Computed values

HSE06 predicts that interstitial C near the interface of SiO2 on the polar faces of 4H-SiC (1.0 Å into the amorphous SiO2 from interface 1, the Si face, (0001), of 4H-SiC against SiO2, bonded to 1 H + 1 O + 1 Si at charge +2, bonded to 1 O + 3 Si at charge -2) (remark: one site in one model; a metastable level; the defect moves or rebonds away from this site; this method missed its lab check) has an optical charge-transition level from charge +2 to +1, relative to the 4H-SiC VBM of 1.67 eV, an ionic relaxation energy in charge state +1 after a vertical transition from charge state +2 of 1.06 eV and a configuration-coordinate difference ΔQ between the +2 and +1 charge states of 3.9 amu^½ Å.